formula & space group & system & method & remark & result \\
\hline
cubic NiAl & Pm$\bar{3}$m, No. 221 & native Al interstitial & r2SCAN & a host atom left its site as it relaxed; may depend on the cell's size & defect relaxation volume (216-site supercell) 26.4 Å³; shortest defect–Ni distance 2.25 Å; QTAIM charge of the Al defect atom 0.93 e \\
reaction N2* → 2 N* on Si-terminated HfSi(210) (axes b < c < a) & - & - & RPBE//rev-vdW-DF2 & not checked against measurements & reaction energy at infinite separation of the adsorbed species -1.38 eV \\
diamond cubic Si & - & B-C pair (B$_\text{Si}$–C$_\text{i}$), charge 0, spin 1/2, about C2v symmetry, nucleus: Si with 4 Si at 2.35 to 2.36 Å, 5.41 Å from the atom with the most spin, mean of 4 alike & HSE06 & - & spin-up minus spin-down electron count in the atom's Voronoi cell 0.009 electrons; atomic s spin population ρ$_{s}$ (PAW sphere) 0.001 electrons; net p-electron spin within the atom's projector augmented-wave sphere 0.003 electrons \\
SiI$_{3}$OH adsorbed on the Si-terminated (112) surface of tetragonal MoSi$_{2}$ & - & - & r2SCAN+rVV10//rev-vdW-DF2 & the same calculation in rev-vdW-DF2 missed its lab check on binding energies & adsorption Gibbs free energy ΔG$_{ads}$(T, p) at T = 200 °C and p = 10 Pa, harmonic approximation 0.53 eV; adsorption Gibbs free energy ΔG$_{ads}$(T, p) at T = 300 °C and p = 10 Pa, harmonic approximation 0.82 eV; adsorption Gibbs free energy ΔG$_{ads}$(T, p) at T = 400 °C and p = 10 Pa, harmonic approximation 1.10 eV \\